* W diffusion along the coincidence interface of Ru(0001) with Ta-terminated WC-type TaN(0001), commensurate 16:13 interface supercell, rotated 13.9°, TaN strained 2.2%/2.2%: r2SCAN (remark: this method missed its lab check; an idealized interface; metastable, as the host can rebuild around the defect) energy of substitutional W paired with an Ru-site vacancy, relative to the lowest-energy W state there 1.38 eV
* W diffusion along the coincidence interface of Ru(0001) with Ti(0001), 16:13 lattice match, 13.9° rotation, strains of 2.2% and 2.2% in Ti: r2SCAN (remark: this method missed its lab check; an idealized interface; metastable, as the host can rebuild around the defect) energy of substitutional W paired with an Ru-site vacancy, relative to the lowest-energy W state there 1.96 eV, relative energy of the W interstitial or interstitialcy, referenced to the most stable W state there 0.30 eV